| Crystal | Case | Method | Remark | K 2p core-level shift with respect to the potassium interstitial in the +1 charge state [eV] | K 2p BE shift due to initial-state effects, relative to the K_i defect at q = +1 [eV] | K 2p XPS shift due to final-state effects (referenced to interstitial potassium in the +1 charge state) [eV] |
|---|---|---|---|---|---|---|
| low quartz (SiO2) | pair made of a C substitutional on Si and a K interstitial (C(Si)–K(i)), charge +1, atom: K with 8 O at 2.39 to 3.21 Å, 1 C at 2.95 Å and 3 Si at 3.02 to 3.05 Å, part of the defect | r²SCAN ΔSCF | such values missed their lab check, which had only other elements | -0.15 | -0.14 | -0.01 |